Task: estimate the PET-OMat-S (machine-learned potential) result for ordered ZnS₀.₅Te₀.₅ in R3m, #160 (+5.4% shear strain between [0001] and [1-100]) (remark: without LO-TO splitting).
Answer: highest Γ-point phonon frequency 306 cm^-1

Q: What does OFR2 give for β-MoB in Cmcm (+1% biaxial strain in the (010) plane)?
A: The density of states within about 0.2 eV of the Fermi energy is 0.444 states/eV per atom, the average v_F is 5.775 10⁵ m/s, the strain-induced change in total energy is 3.546 meV per atom and the mean in-plane normal stress in the tension-positive convention is 5.512 GPa.